Simulation summary

Crystal  Case  Functional  Remark  Result
alpha-quartz silicon(IV) oxide  N-for-O substitution, charge +1, spin 1, about C1 symmetry, nucleus: Si with 3 O at 1.58 to 1.59 Å and 1 N at 1.80 Å, 1.8 Å from the atom with the most spin  r²SCAN on HSE06 geometries  HSE06, which gave the structure, may spread the hole too far; the isotropic part lacks core polarization  isotropic ²⁹Si hyperfine coupling a 25.9 MHz; axial ²⁹Si hyperfine coupling b (A∥ = a + 2b) -0.57 MHz
the gas-phase dissociative electron attachment e⁻ + Mo(OH) → Mo + OH⁻  -  PBE0-D3(BJ)//ωB97X-D3(BJ)  not checked against measurements  thermochemical threshold energy at 0 K 1.89 eV
otherwise H-covered 4H-SiC(11-20)  reaction BH2* → BH* + H* (decomposition of an adsorbed fragment; the group's H moves to a surface C atom that is bonded to its site) at two bonded surface atoms (Si-BH2 and bare C), 1.07 nm² cell  r²SCAN+rVV10  other bonds change too; the initial surface has a lower form; the surface rearranged as it relaxed  zero-point correction to the reaction energy 0.02 eV
the reaction NHN* → N2* + H* on Ru(10-15)  -  r²SCAN+rVV10//rev-vdW-DF2  the same calculation in rev-vdW-DF2 missed its lab check  activation barrier from the adsorbed reactant 1.10 eV
single gas-phase pair of neutral Si and Ir atoms  lowest electronic state found  scalar-relativistic r²SCAN  -  energy of the next electron configuration found above the lowest (1.1 Å apart) 0.85 eV; energy of the next electron configuration found above the lowest (1.5 Å apart) 0.66 eV; energy of the next electron configuration found above the lowest (1.6 Å apart) 0.23 eV; energy of the next electron configuration found above the lowest (1.8 Å apart) 0.28 eV; energy of the next electron configuration found above the lowest (2 Å apart) 0.51 eV
Mo(NH)(CO)₃ adsorbate on the mixed molybdenum/nitrogen termination of beta-Mo₂N(001)  -  r²SCAN+rVV10//rev-vdW-DF2  the same calculation in rev-vdW-DF2 missed its lab check  formation energy (against Mo(s), CH4(g), H2O(g), NH3(g) and H2(g)) 3.49 eV
CH₃C(C)CH₂ on Si-terminated TaSi₂(101̄2)  -  optB88-vdW//rev-vdW-DF2  the same calculation in rev-vdW-DF2 missed its lab check; the surface itself rearranges  formation energy (against CH4(g) and H2(g)) 3.00 eV
anatase cell of 8 TiO₂ units with 2 La and 1 W occupying Ti positions  lowest arrangement found, stress-free, space group P1  r²SCAN+rVV10  not checked against measurements; the anatase cell is probably only metastable; the anatase cell is partly reconstructed  effective coordination number of La 6.5; largest displacement of La from its ideal site 0.76 Å; mean bond length of W 1.848 Å; shortest bond of W 1.798 Å; effective coordination number of W 4.9; largest displacement of W from its ideal site 0.89 Å
amorphous In-Ga-Zn oxide (In:Ga:Zn = 2:1:1)  O atom (bonded to 1 In, 1 Ga and 1 Zn; 3.70 Å from the defect) at an O vacancy (charge 0; the missing O was bonded to 1 In, 1 Ga and 1 Zn; nearest metals Ga at 1.4 Å, In at 1.8 Å, Zn at 2.0 Å, In at 3.6 Å and In at 3.8 Å)  DFT (r2SCAN)  such values missed their lab check; a learned potential made the glass  quadrupole coupling C_Q of ¹⁷O 4.11 MHz; field-gradient asymmetry η 0.47
single Cu atom on freestanding 1T-PtSe₂ monolayer with one Se vacancy in the top Se layer  at the transition state for passing through  r²SCAN+rVV10  the spin state depends on the k-mesh; the highest hop lies on one face, not in the crossing  Hirshfeld moment of Cu 0.12 μB; net spin moment 1 μB
gas-phase dissociative ionization e⁻ + CuCp(OH) → CuCp⁺ + OH + 2 e⁻  -  r²SCAN-D4//ωB97X-D3(BJ)  not checked against measurements  thermochemical threshold energy at 0 K 10.76 eV
a Ge dangling bond (backed by two Si and one Ge) near the interface of SiO2 on relaxed Si0.5Ge0.5(001)  0.9 Å into the Si0.5Ge0.5 from interface 1, total charge 0, reaction: Ge• + HF → Ge-F + H  r²SCAN+rVV10 + transition-state theory with a kT/h prefactor  one path at one site in one model; the released atom ends up bonded, not free; the products have a lower arrangement; not checked against measurements  log10 of the zero-point-corrected reverse rate per second (at 125 °C) 2.4; log10 of the zero-point-corrected reverse rate per second (at 400 °C) 6.9
Ge DB backed by three Ge atoms near the Ge(001)/GeO₂ interface  0.9 Å into the Ge from interface 1, total charge 0, reaction: Ge• + H2 → Ge-H + H  r²SCAN+rVV10 + transition-state theory with a kT/h prefactor  one path at one site in one model; not checked against measurements  log10 of the zero-point-corrected forward rate per second (at 125 °C) -3.8; log10 of the zero-point-corrected forward rate per second (at 400 °C) 3.3
amorphous indium-gallium oxide (2:1 In:Ga)  O atom (bonded to 3 In and 1 Ga at 1.94 to 2.44 Å), defect-free, quenched sample 2  LAK on r²SCAN geometries  such values missed their lab check; a learned potential made the glass  quadrupole coupling C_Q of ¹⁷O 3.44 MHz
amorphous In-Ga-Zn-O (In:Ga:Zn = 3:1:2)  O atom (bonded to 2 In, 1 Ga and 1 Zn at 1.84 to 2.41 Å), defect-free, quenched sample 4  LAK on r²SCAN geometries  such values missed their lab check; a learned potential made the glass  quadrupole coupling C_Q of ¹⁷O 1.96 MHz
gas-phase ion-pair formation e⁻ + nHexNH2 → CH3CH2CH2CH2CH2CH2NH⁺ (rearranged) + H⁻ + e⁻  parent molecule: hexylamine  ωB97M-V//ωB97X-D3(BJ)  not checked against measurements  thermochemical threshold energy at 0 K 8.52 eV
an isolated pair of neutral Sc and Os atoms  lowest electronic state found, classical scattering by the repulsive part of the potential, Sc striking Os at rest, by laboratory energy  scalar-relativistic r²SCAN  not checked against measurements  nuclear stopping cross section (at 124 eV) 151 eV Å²; nuclear stopping cross section (at 371 eV) 299 eV Å²; nuclear stopping cross section (at 1236 eV) 573 eV Å²; nuclear stopping cross section (at 3709 eV) 916 eV Å²
reduced-density amorphous InGaZnO₄ (ρ = 4.75 g cm⁻³)  Zn atom (bonded to 4 O; 2.45 Å from the defect) at an O vacancy holding one H (charge -1; as H on metal; the missing O was bonded to 2 In and 1 Zn; nearest metals In at 2.1 Å, In at 2.1 Å, Zn at 2.2 Å, Zn at 2.7 Å and Zn at 3.6 Å)  DFT (r2SCAN)  such values missed their lab check; a learned potential made the glass; metals trap two of the electrons, and in HSE06 such forms are almost never as stable as charge +1  quadrupole coupling C_Q of ⁶⁷Zn 30.0 MHz; field-gradient asymmetry η 0.55
reaction Ti(N(CH3)2)4* + H* → Ti(N(CH3)2)3* + HN(CH3)2* on Al-terminated Al3Ti(110)  -  optB88-vdW//rev-vdW-DF2  the same calculation in rev-vdW-DF2 missed its lab check; only an estimate, as no saddle converged  activation barrier from the separately adsorbed reactants 0.95 eV
thermal ALD of RuSi on Ru/Si-terminated CsCl-type RuSi(110) from Ru(dmbd)(CO)3, then SiH2I2  doses: 10 Pa for 2 s then 100 Pa for 10 s, with 5 s purges, dmbd: 2,3-dimethylbutadiene  a mean-field microkinetic model on optB88-vdW//rev-vdW-DF2 (worse than guessing on published processes)  this model missed its lab check; growth from the precursor alone may be false; the model has no sink for the precursor's carbon, so any that stays limits growth; some by-products' volatility is assumed; no growth of RuSi, with solid C favoured; that may be false, as this functional puts deposition too far uphill  net Ru growth per cycle (200 °C) 0.00 atoms/nm²; net Si growth per cycle (200 °C) 0.00 atoms/nm²
Mo(110)-(2×1)-O (θ = 1/2, 3-fold hollow sites)  surface Mo atom (bonded to O and 10 Mo, and to I of the adsorbate; 1.1 Å below the adsorbate-free surface's top heavy atom) beside intact adsorbed EtI, coverage 0.89 per nm²  RPBE ΔSCF on r²SCAN+rVV10 geometries  its lab check passed, but had no case like this  core-level Mo 3d5/2 binding energy (from the Fermi level, calibrated to one measured line) 228.05 eV; core-level Mo 3d5/2 binding-energy shift (relative to the substrate's own line) 0.15 eV
amorphous indium-zinc oxide (1:1 In:Zn)  In atom (neighbours O at 2.14, 2.17, 2.19, 2.19, 2.20 and 2.32 Å; nearest metal Zn at 3.10 Å; 4.38 Å from the defect) at interstitial H (charge 0; as H on metal; nearest metals Zn at 1.7 Å, Zn at 1.9 Å, Zn at 2.5 Å, Zn at 3.1 Å and Zn at 3.1 Å)  HSE06 on r²SCAN geometries  a learned potential made the glass; the structure isn't a minimum in HSE06; this method's Ga and In couplings were 30 to 70% too small in two measured radicals; the isotropic part lacks core polarization; this form is never the stable one in HSE06  isotropic ¹¹⁵In hyperfine coupling -22.6 MHz; principal ¹¹⁵In hyperfine value (smallest in size) -20.7 MHz; principal ¹¹⁵In hyperfine value (middle in size) -23.3 MHz; principal ¹¹⁵In hyperfine value (largest in size) -23.7 MHz
O-deficient, La-doped monoclinic ZrO₂ (P21/c), 12.5% of cation sites holding La and 3.12% of O sites empty for charge neutrality  clamped to the polar phase's (001) plane at -2% biaxial strain, in its own lowest orientation, one quasi-random Zr28La4O62 cell  r²SCAN+rVV10  -  mean Born effective charge of La 4.32 e; mean Born effective charge of Zr 5.27 e; mean Born effective charge of O -2.66 e
a-Si₂N₂O surface model with a mixed termination of NH₂ at 1.7/nm², OH at 3.4/nm² and NH at 3.4/nm²  band of the O-H stretch of OH bonded to Si (the higher in wavenumber of 2 such; one mode per cell), 1.2 nm² cell  DFT (PBEsol)  not checked against measurements; one small patch, and a learned potential made the glass  infrared intensity (per cell, field normal to the surface) 4.1 km/mol